At the DFT (r2SCAN) level, tetragonal cesium lithium silver fluoride Cs2LiAgF4 (I-4) shows an atomic volume of 19.4 Å^3/atom.
According to DFT (r2SCAN), Zr2Mn17 (Cm) has an atomic volume of 15.4 Å^3/atom.
According to DFT (r2SCAN), Cs2RbAsO4 (Imm2) has an atomic volume of 23.3 Å^3/atom.
At the DFT (r2SCAN) level, hexagonal scandium chromium boride ScCr2B6 (P6/mmm) shows an atomic volume of 8.4 Å^3/atom.
At the r2SCAN+rVV10 level, triclinic C16H12FeO2Se (P-1) shows an atomic volume of 10.7 Å^3/atom.
According to DFT (r2SCAN), tetragonal chromium palladium telluride CrPd5Te (P4/mmm) has an atomic volume of 16.9 Å^3/atom.
At the DFT (r2SCAN) level, Mg3Rh2PdSn3 (P-62m) shows an atomic volume of 17.9 Å^3/atom.
According to DFT (r2SCAN), La2EuRhPt2Pb3 (Amm2) has an atomic volume of 24.4 Å^3/atom.
At the r2SCAN+rVV10 level, Li3AgTh2Te6 (C2/m) shows an atomic volume of 29.1 Å^3/atom.
According to DFT (r2SCAN), rhombohedral platinum silver boride Pt3AgB (R-3m) has an atomic volume of 14.5 Å^3/atom.
According to r2SCAN+U, Sr6Co4O13 (C2/m) has an atomic volume of 13.1 Å^3/atom.
According to DFT (r2SCAN), monoclinic La2OSe2 (P21/c) has an atomic volume of 24.8 Å^3/atom.
According to r2SCAN+rVV10, monoclinic lanthanum iridium platinum bromide La6IrPt2Br3 (C2/m) has an atomic volume of 30.1 Å^3/atom.
At the DFT (r2SCAN) level, ZrTi2Ni9 (R3m) shows an atomic volume of 11.9 Å^3/atom.
According to DFT (r2SCAN), orthorhombic Pr-Ni-In compound Pr4Ni7In8 (Cmmm) has an atomic volume of 20.2 Å^3/atom.
At the DFT (r2SCAN) level, orthorhombic barium hafnium copper phosphide BaHf2CuP4 (Cmcm) shows an atomic volume of 20.9 Å^3/atom.